Calculated properties

Ba<sub>4</sub>PoSe<sub>3</sub> (#47) by r2SCAN+rVV10 → principal EFG component V<sub>zz</sub> at the Po site -6.08 ×10²¹ V/m², (V<sub>xx</sub> − V<sub>yy</sub>)/V<sub>zz</sub> at the Po site 0.66